Q: What does TPSSh give for MgBeCdSe₃ in Cc, no. 9 (remark: doubtful: it includes the strain energy of another functional's geometry)?
A: The enthalpy of mixing ΔH_mix from the Cc end members Be₂CdSe₃ and Mg₂CdSe₃ is 9.367 meV atom⁻¹.